According to ωB97M-V/SMD//B3LYP-D4 with no outer waters, the complexation equilibrium [Co(H2O)6]²⁺ + C3H6NO2⁻ ⇌ [Co(C3H6NO2)(H2O)4]⁺ + 2 H2O in water (ligand, in any protonation state: L-alaninate) (remark: this method missed its lab check; the method's mean absolute error on like measurements is 8.1 log units) has a log10 of the association constant at 25 °C of 13.4 and a standard molar Gibbs energy of reaction at 25 °C of -76.4 kJ mol⁻¹.
According to r2SCAN-D4/SMD//B3LYP-D4 with 12 explicit outer waters, the aqueous equilibrium [Cd(H2O)7]²⁺ + F⁻ ⇌ [CdF(H2O)5]⁺ + 2 H2O (remark: the same calculation in ωB97M-V/SMD missed its lab check; the method's mean absolute error on like measurements is 1.9 log units) has a log10 of the association constant at 25 °C of 2.3.
According to r2SCAN-D4/SMD//B3LYP-D4 with no outer waters, the substitution of H2O in [VO(H2O)5]²⁺ by Cl⁻ to give [VOCl(H2O)4]⁺ in water (remark: the same calculation in ωB97M-V/SMD missed its lab check; the method's mean absolute error on like measurements is 8.8 log units) has a log10 of the association constant at 25 °C of 10.9.
According to r2SCAN-D4/SMD//B3LYP-D4 with no outer waters, the complexation equilibrium [Co(H2O)6]²⁺ + C4H5NO4²⁻ ⇌ [Co(C4H5NO4)(H2O)3] + 3 H2O in water (ligand, in any protonation state: iminodiacetate) (remark: the same calculation in ωB97M-V/SMD missed its lab check; the method's mean absolute error on like measurements is 8.8 log units) has a log10 of the association constant at 25 °C of 21.2.
According to ωB97M-V/SMD//B3LYP-D4 with no outer waters, the aqueous equilibrium [Fe(CN)4(H2O)2]⁻ + CN⁻ ⇌ [Fe(CN)5(H2O)]²⁻ + H2O (ligand, in any protonation state: cyanide) (remark: this method missed its lab check; the method's mean absolute error on like measurements is 8.1 log units) has a log10 of the association constant at 25 °C of 13.8 and a standard molar Gibbs energy of reaction at 25 °C of -79.0 kJ mol⁻¹.
At the ωB97M-V/SMD//B3LYP-D4 with no outer waters level, the formation of [Sc(C2H5NO2)(OH)(H2O)4]²⁺ and 2 H2O from [Sc(H2O)7]³⁺ and C2H4NO2⁻ in aqueous solution (ligand, in any protonation state: glycinate) (remark: this method missed its lab check; the method's mean absolute error on like measurements is 8.1 log units) shows a log10 of the association constant at 25 °C of 17.5 and a standard molar Gibbs energy of reaction at 25 °C of -100.0 kJ mol⁻¹.
According to PBE0-D3(BJ)/SMD//B3LYP-D4 with no outer waters, the aqueous equilibrium [Ag(CN)3]²⁻ + CN⁻ ⇌ [Ag(CN)4]³⁻ (ligand, in any protonation state: cyanide) (remark: the same calculation in ωB97M-V/SMD missed its lab check; the method's mean absolute error on like measurements is 8.8 log units) has a log10 of the association constant at 25 °C of -2.0.
At the DLPNO-CCSD(T)/CBS//B3LYP-D4 plus ωB97M-V/SMD solvation with no outer waters level, the reaction [Bi(NH3)2(H2O)6]³⁺ + NH3 ⇌ [Bi(NH3)3(H2O)3]³⁺ + 3 H2O in aqueous solution (remark: the same calculation in ωB97M-V/SMD missed its lab check; the method's mean absolute error on like measurements is 9.5 log units) shows a log10 of the association constant at 25 °C of 6.7.
According to ωB97M-V/SMD//B3LYP-D4 with 12 explicit outer waters, the complex formation step [MoF5(H2O)]²⁻ + F⁻ ⇄ [MoF6]³⁻ + H2O in aqueous medium (remark: this method missed its lab check; the method's mean absolute error on like measurements is 1.8 log units) has a log10 of the association constant at 25 °C of -0.7 and a standard molar Gibbs energy of reaction at 25 °C of 4.2 kJ mol⁻¹.
At the r2SCAN-D4/SMD//B3LYP-D4 with 12 explicit outer waters level, the aqueous equilibrium [Cu(H2O)4]⁺ + C5HF6O2⁻ ⇌ [Cu(C5HF6O2)(H2O)2] + 2 H2O (ligand, in any protonation state: hexafluoroacetylacetonate) (remark: the same calculation in ωB97M-V/SMD missed its lab check; the method's mean absolute error on like measurements is 1.9 log units) shows a log10 of the association constant at 25 °C of 5.4.
At the DLPNO-CCSD(T)/CBS//B3LYP-D4 plus ωB97M-V/SMD solvation with no outer waters level, the reaction [Ga(H2O)6]³⁺ + HO2⁻ ⇌ [Ga(HO2)(H2O)5]²⁺ + H2O in aqueous solution (ligand, in any protonation state: peroxide) (remark: the same calculation in ωB97M-V/SMD missed its lab check; the method's mean absolute error on like measurements is 9.5 log units) shows a log10 of the association constant at 25 °C of 22.4.
At the r2SCAN-D4/SMD//B3LYP-D4 with 12 explicit outer waters level, the binding of C3H3N2⁻ to [Au(H2O)2]⁺ in water to form [Au(C3H4N2)(OH)] and H2O (ligand, in any protonation state: pyrazole) (remark: the same calculation in ωB97M-V/SMD missed its lab check; the method's mean absolute error on like measurements is 1.9 log units) shows a log10 of the association constant at 25 °C of 16.9.